According to rev-vdW-DF2, an ordered monolayer of the carboxylic acid C19H38O2 (R-COOH → RCOO* + ½ H2, R = octadecyl) on bare Pd(111) (remark: this kind of calculation missed its lab check; r2SCAN+rVV10's magnetism here may be an artefact) has a packing density with the lowest energy per molecule among 3.81, 4.36 and 5.09 of 4.36 molecules/nm².